DFT results

| Crystal | Case | Theory | Remark | Bond length d(N-H) [angstrom] | Bond length d(N-Si) [angstrom] | N–Hf bond length to the adsorbate [angstrom] | H···N hydrogen-bond length (as donor) [angstrom] |
|---|---|---|---|---|---|---|---|
| NH<sub>2</sub>/NH-terminated β-Si<sub>3</sub>N<sub>4</sub>(0001) with 6.0 NH<sub>2</sub> nm⁻² and 6.0 NH nm⁻² | surface N atom (bonded to 2 H and Si, and to Hf of the adsorbate; donating an H bond to N; 0.1 Å above the adsorbate-free surface's top heavy atom; one of 3 alike) beside the adsorbed product of the step N-H* + Hf(OMe)4 → N-Hf(OMe)3* + MeOH, areal coverage of 0.67 per square nanometer | r2SCAN+rVV10 | the product may have lower forms | 1.01 | 1.74 | 2.54 | 2.31 |